Formula; System; Method; Remark; Result
NH₂/H-terminated AlN(101̄0) (one NH₂ on each surface Al, one H on each surface N); "band of the bend of NH bonded to three Al (the highest in wavenumber of 4 such; one mode per cell) at the reacting site after the step N-H* + SiMe3(NMe2) → N-SiMe3* + HNMe2, in-plane cell area of 0.9 nm²"; rev-vdW-DF2; the product may have lower forms; harmonic wavenumber 1033 cm-1
alpha-germanium; substitutional Br atom; DD-RSH-CAM; "a charge may not be stable; a further charge may be stable; this method missed its lab check"; lowest stable charge -1 e
cubic rocksalt (B1) Al₀.₇₅Sc₀.₂₅N with 4.17% lutetium substitution on the cation sublattice; cell and ions relaxed to zero stress, single Al₃₄Sc₁₂Lu₂N₄₈ SQS cell; HSE06 on r²SCAN+rVV10 geometries; not checked against measurements; "highest filled level relative to the wurtzite phase's (aligned at the anions) 1.25 eV; lowest empty level relative to the wurtzite phase's (aligned at the anions) -0.90 eV"
reaction OH(g) → O(g) + H(g); -; r²SCAN-D4//ωB97X-D3(BJ); not checked against measurements; bond dissociation energy at 0 K 4.43 eV